Computed values

bare, unpassivated (001) surface of the C54 polymorph of TiSi2, N atom (bonded to H, C and Si, and to Si of the surface) of intact adsorbed SiH2(NHtBu)2, coverage 0.64 × 10¹⁴ cm⁻² | PBEsol ΔSCF on r²SCAN+rVV10 geometries (remark: its lab check passed, but had no case like this; the thin slab distorts; the surface is metastable, as it has a lower form; at best metastable, as a reacted form is lower) | EB(N 1s) (EF = 0, calibrated to one experimental line) 399.21 eV
third transition state in the aqueous cleavage of the Si-O bond of Si(OH)F2-OSi(OH)3 (a cluster model of SiO2) by HF with H3PO4, 3 further explicit waters, etchant at 1 mol/L, its parts already together, associative path; at this point: Si-O breaks | B3LYP-D4/C-PCM | Si–O distance to the leaving group 2.190 angstrom | modulus of the imaginary frequency ωi 124 cm^-1
aqueous cleavage of the Hf-N bond of Hf(NH2)3-NHHf(NH2)3 (a cluster model of a nitrogen-rich nitride of Hf) by H3PO4, extra explicit waters: 3, etchant: 1 M, path: new group binds to the metal first | LC-ωPBE-D3(BJ)/SMD//B3LYP-D4 (remark: this method missed its lab check; the change with temperature is unreliable; the metal has fewer neighbors than in many solids, so may react far more easily than its film; the metal may hold too few waters; ωB97M-V's barriers on metals are below measured ones; forms with a further bridge, which can be much lower, were left out) | log10 of the per-bond transition state theory rate in s⁻¹ at 80 °C in 1 M etchant 1.2 | log10 of the per-bond transition state theory rate in s⁻¹ at 160 °C in 1 M etchant 3.5
the aqueous conversion of [Hf(C3H6NO3)(OH)3(H2O)] (distorted octahedral, singlet, ligand bound by 1 alcohol O and 1 carboxyl O, protonated at amine N) to [Hf(C3H7NO3)(OH)4(H2O)] (octahedral, singlet, ligand bound by 1 carboxyl O, protonated at alcohol O and amine N), balanced by liquid water; ligand, in any protonation state: L-serinate | PBE0-D3(BJ)/SMD//B3LYP-D4 with no outer waters (remark: not checked against measurements) | Gibbs energy change under standard-state conditions at 25 °C 12.6 kJ/mol